Calculated properties

The reaction O-SiMe3* + Zr(NMe2)4 → O-Zr(NMe2)3* + SiMe3(NMe2) (inhibitor's displacement; following O-H* + SiMe3(NMe2) → O-SiMe3* + HNMe2; the grafted Si is bonded to one O of the surface) on low-cristobalite SiO2(101) with 4.9 single silanol groups per square nanometre (1.63 nm² supercell) was studied in ωB97M-V//r2SCAN+rVV10 (remark: not checked against measurements; includes a rearrangement after desorption; other bonds change too), where its energy cost of desorbing the gaseous product from the surface equals -0.63 eV.
Within r2SCAN+rVV10, an unsupported (111) nanosheet comprising 5 cationic layers of orthorhombic Pca21-HfO2 (polar along c, peroxide formed by adding 4 O to each face of the 45 Å² cell) (remark: not checked against measurements; the relaxation didn't fully converge; without spin, though a triplet is lower in r2SCAN+rVV10) is found to have a bond length averaged over cation layer 1 counting inward from the face toward which the polarization points of 2.124 Å, a bond length averaged over cation layer 2 counting inward from the face toward which the polarization points of 2.140 Å, a bond length averaged over cation layer 3 counting inward from the face toward which the polarization points of 2.130 Å, a bond length averaged over cation layer 4 counting inward from the face toward which the polarization points of 2.124 Å and a bond length averaged over cation layer 5 counting inward from the face toward which the polarization points of 2.126 Å.